Ta3CrW2C3 (space group P3m1) by GGA-PBEsol -> single-crystal elastic constant C33 507.4 GPa, single-crystal elastic constant C44 137.6 GPa, Poisson's ratio (Voigt–Reuss–Hill average) 0.272, polycrystalline longitudinal sound velocity 5.774 km s⁻¹, speed of sound (shear waves, polycrystal) 3.230 km s⁻¹, θD from the mean sound velocity 461.2 K
Co2 Nb1 Ti3 (space group P4/mmm, tetragonal) by GGA-PBEsol -> single-crystal elastic constant C33 205.4 GPa, single-crystal elastic constant C44 66.68 GPa, Poisson's ratio (Voigt–Reuss–Hill average) 0.366, polycrystalline longitudinal sound velocity 5.913 km s⁻¹, speed of sound (shear waves, polycrystal) 2.717 km s⁻¹, θD from the mean sound velocity 377.7 K